DFT results

compound & symmetry & system & theory & remark & result \\
\hline
Nb$_4$Se$_3$S$_5$ & No. 8 & - & BEEF-vdW & - & density of states within about 0.4 eV of the Fermi energy 0.548 states/eV per atom; mixing energy relative to NbSe$_2$ and NbS$_2$ in the P$\bar{3}$m1 structure -0.537 meV/atom \\
Y$_6$ZnAg & No. 139 & - & r2SCAN+SOC & - & density of states within about 0.4 eV of the Fermi energy 1.288 states/eV per atom; mixing energy relative to Y$_3$Zn and Y$_3$Ag in the P4/mmm structure 3.488 meV/atom \\
Ti$_3$As$_4$ & No. 220 & - & HSE06 hybrid DFT & - & density of states within about 0.4 eV of the Fermi energy 0.297 states/eV per atom \\
Ag$_3$Cu$_2$ & No. 69 & - & HSE06 hybrid DFT & - & density of states within about 0.4 eV of the Fermi energy 0.227 states/eV per atom \\
CsCl-type ScZn & - & - & HISS & - & density of states within about 0.4 eV of the Fermi energy 0.514 states/eV per atom; highest zone-center phonon frequency of the computed cell 229.6 cm^-1 \\
La3SbBiAs & C2/c & - & r2SCAN meta-GGA & - & density of states within about 0.4 eV of the Fermi energy 0.122 states/eV per atom \\
CuCo$_2$Ni$_2$ & No. 12 & - & r2SCAN meta-GGA & - & density of states within about 0.4 eV of the Fermi energy 0.914 states/eV per atom; electron spin polarization in an energy window around E$_F$ -67.85 %; highest zone-center phonon frequency of the computed cell 288.9 cm^-1; maximum atom-resolved spin moment 1.910 μ_B \\
TaVPt$_6$ & No. 65 & - & rSCAN & - & density of states within about 0.4 eV of the Fermi energy 0.633 states/eV per atom; electron spin polarization in an energy window around E$_F$ 27.53 %; maximum atom-resolved spin moment 1.447 μ_B \\
TiZrSb & No. 139 & - & DFT-LDA & - & density of states within about 0.4 eV of the Fermi energy 0.960 states/eV per atom \\
Mn$_2$AlIn & No. 123 & - & r2SCAN meta-GGA & - & density of states within about 0.4 eV of the Fermi energy 0.576 states/eV per atom; electron spin polarization in an energy window around E$_F$ -45.73 %; highest zone-center phonon frequency of the computed cell 289.0 cm^-1; maximum atom-resolved spin moment 3.631 μ_B; mixing energy relative to MnAl and MnIn in the P4/mmm structure 70.11 meV/atom \\
Mg4Au4GaSn3 & P-43m & - & DFT (PBEsol) & - & density of states within about 0.4 eV of the Fermi energy 0.338 states/eV per atom \\
Ti$_2$TaMoNb$_2$C$_6$ & No. 5 & -1% isotropic strain within the (001) plane & MN15-L & - & density of states within about 0.4 eV of the Fermi energy 0.302 states/eV per atom \\
NiPdSi$_4$ & No. 123 & - & r2SCAN+rVV10 & doubtful & density of states within about 0.4 eV of the Fermi energy 0.271 states/eV per atom \\
Y$_{10}$PN & No. 10 & - & vdW-DF3-opt2 & - & density of states within about 0.4 eV of the Fermi energy 1.204 states/eV per atom \\
WPO$_4$ & No. 38 & - & r2SCAN meta-GGA & - & density of states within about 0.4 eV of the Fermi energy 0.303 states/eV per atom; highest zone-center phonon frequency of the computed cell 1016 cm^-1 \\
orthorhombic B4TiY & Pmmm & - & LAK & - & density of states within about 0.4 eV of the Fermi energy 0.220 states/eV per atom \\
MgCdSc8Zr2 & I4/mmm & -0.8% biaxial strain in the (110) plane & HSE06 hybrid DFT & - & density of states within about 0.4 eV of the Fermi energy 1.026 states/eV per atom; strain energy per atom 1.289 meV/atom; avg. in-plane stress (+ = tension) -1.113 GPa \\
Nb$_4$Mo$_3$Pt & No. 47 & - & r2SCAN meta-GGA & - & density of states within about 0.4 eV of the Fermi energy 0.680 states/eV per atom \\
La$_{10}$CuAu & No. 139 & - & BEEF-vdW & - & density of states within about 0.4 eV of the Fermi energy 1.584 states/eV per atom; mixing energy relative to La$_5$Au and La$_5$Cu in the P4/mmm structure 2.529 meV/atom \\
LaAuZn$_2$Ga & No. 22 & - & AM05 & - & density of states within about 0.4 eV of the Fermi energy 0.614 states/eV per atom \\
Zr$_2$Sb & No. 139 & - & DFT-LDA & - & density of states within about 0.4 eV of the Fermi energy 0.719 states/eV per atom \\
Tl$_4$SiGe$_3$P$_4$ & No. 8 & - & optB86b-vdW & - & density of states within about 0.4 eV of the Fermi energy 0.066 states/eV per atom \\
RuPt & P4/mmm & - & DFT (PBEsol) & - & density of states within about 0.4 eV of the Fermi energy 1.307 states/eV per atom; G$_{VRH}$ 172.5 GPa; aggregate Young's modulus Y (VRH) 438.7 GPa; highest zone-center phonon frequency of the computed cell 212.6 cm^-1; Hill-averaged Poisson ratio 0.272; polycrystalline longitudinal sound velocity 5.622 km s⁻¹ \\
TaNbPt$_2$S$_6$Se$_2$ & No. 8 & - & HSE06+D3(BJ) & - & density of states within about 0.4 eV of the Fermi energy 0.229 states/eV per atom; mixing energy relative to NbPtS$_3$Se and TaPtS$_3$Se in the Pm structure -0.066 meV/atom \\